Computed values

Task: estimate the r²SCAN+rVV10 result for a top Ga atom (originally bonded to 3 O) on bare beta-Ga₂O₃(010) (surface area of 1.37 nm² per cell) (remark: the surface is metastable, as it has a lower form).
Answer: Bader atomic charge of Ga 1.85 e and minimum bond length of the Ga atom to the surface 1.73 Å

Q: What does r²SCAN+rVV10 give for a top Ga atom (originally bonded to 6 F) carrying 1 Cl (the surface has 1 F fewer) on GaF₃(011̄2) surface at a six-coordinate site (surface area of 2.01 nm² per cell)?
A: The Bader atomic charge of Ga is 2.10 e, the Ga atom outward displacement is 0.05 Å, the minimum bond length of the Ga atom to the surface is 1.93 Å and the CN of Ga to the surface (remaining bonds, excluding ligands) is 5.

Q: What does r2SCAN meta-GGA give for the point defect Ga(C) in 3C-silicon carbide (F4̄3m, #216) (remark: may be far off, from a poor partition)?
A: The Bader charge of the Ga atom in charge state 0 is -0.71 e and the Bader charge of the Ga atom in charge state -1 is -0.73 e.